Q: What does RPBE//r2SCAN+rVV10 give for the reaction O-Sb(OEt)2* + Sb(SiMe3)3 → O-Sb(OEt)(Sb(SiMe3)2)* + SiMe3(OEt) (ligand swap with a co-reactant; following O-H* + Sb(OEt)3 → O-Sb(OEt)2* + EtOH; the grafted Sb is bonded to one O of the surface) on α-cristobalite SiO$_{2}$(101) surface with a single-silanol density of 4.9 nm⁻² (cell cross-section 1.63 nm² parallel to the surface) (remark: not checked against measurements)?
A: The energy barrier measured from the adsorbed state is 1.52 eV, the saddle-point energy relative to the separated reactants is 2.19 eV and the activation energy of the reverse reaction starting from the adsorbed products is 0.92 eV.